transfer of one nitrogen atom from adsorbed MoNBr2 to the Mo/N-terminated β-Mo2N(001) surface to leave adsorbed MoBr2
functional: rev-vdW-DF2
remark: a lower path, on which other bonds change too, may exist; a much lower path may exist
r(Mo···N) of the scissile bond in the transition structure: 2.44 Å
rigid-slab imaginary frequency at the first-order saddle point, given as a positive number: 133 1/cm
net QTAIM charge on the adsorbate in the transition state: -1.43 e
zero-point energy correction to the forward activation energy: -0.05 eV

gaseous SiMe(OMe)3, name: trimethoxy(methyl)silane
functional: G0W0@ωB97X-D3(BJ)//ωB97X-D3(BJ)
remark: not checked against measurements
IE of occupied level 14, numbered from the top with degenerate levels merged: 22.4 eV
IE of occupied level 15, numbered from the top with degenerate levels merged: 23.0 eV
IE of occupied level 16, numbered from the top with degenerate levels merged: 30.9 eV
IE of occupied level 17, numbered from the top with degenerate levels merged: 31.7 eV

zinc-blende ZnS(110) with one H2S per top-layer Zn, one third dissociated to SH + H, Al atom (in C2H6Al; bonded to 2 C, and to 2 S of the surface) of the adsorbed product of the step S-H* + AlMe3 → S-AlMe2* + CH4, surface coverage 0.82 nm⁻²
functional: PBEsol ΔSCF on r²SCAN+rVV10 geometries
remark: not checked against measurements; the surface is metastable, as it has a lower form; the product may have lower forms
Al 2p3/2 XPS binding energy relative to that of Al with 3 C neighbours in trimethylaluminium vapour: -1.52 eV

Al3Hf (I4/mmm), free-standing (001) nanofilm (thickness 2.88 nm), D0_22, 13-layer slab with Al termination on both sides
functional: r2SCAN
remark: not checked against measurements
energy per atom relative to the bulk crystal at 0 K (excess atoms referenced to Al metal): 0.100 eV atom⁻¹
excess energy per unit nominal surface area at 0 K with metallic aluminum as the reference for surplus atoms: 1.36 J/m²